{"compound": "Hf2ZrTiS8", "space_group": "I-42m, tetragonal", "method": "SevenNet-l3i5+D3(BJ) (machine-learned potential)", "formation energy [eV/atom]": -1.4}
{"compound": "HfZr2N3", "space_group": "P63/mmc, hexagonal", "method": "PBEsol", "formation energy [eV/atom]": -1.9}